Simulation summary

aqueous-phase [V(NH3)(H2O)5]3+, octahedral triplet, two unpaired electrons
functional: B3LYP-D4/C-PCM with 12 explicit outer waters
avg. d(V–NH3): 2.122 Å
mean V–O(water) bond distance: 2.028 Å
number of H-bonds donated by the solute to the outer waters: 11
number of H-bonds accepted from outer-shell waters: 1